Calculated properties

When Eu2ZnCu3Ga4 (Cm) is calculated with HISS (remark: doubtful: it includes the strain energy of another functional's geometry), the mixing energy relative to EuCu2Ga2 and EuZn2Ga2 in the P4/nmm structure is -0.114 meV per atom.